Computed values

Q: What does SOGGA give for AlFeLa2O6 [No. 12] (remark: not the ground state)?
A: The largest atomic spin magnetic moment is 3.965 Bohr magnetons.

Q: What does HSE06 give for a neutral Ge-on-W antisite in TaWGe2Si2 [P4/mmm] (24-atom cell)?
A: The average DOS within approximately ±0.4 eV of the Fermi level is 0.252 states/eV per atom.

Q: What does PBEsol give for ZnCaP [No. 12]?
A: The V/N is 20.5 A^3/atom.

Task: estimate the MACE-MPA-0 (machine-learned potential) result for a neutral missing Br atom (v_{Br}) in a sheet of yttrium(III) bromide (YBr3) (32-atom cell, Br-rich growth conditions).
Answer: defect formation enthalpy ΔHf 2.94 eV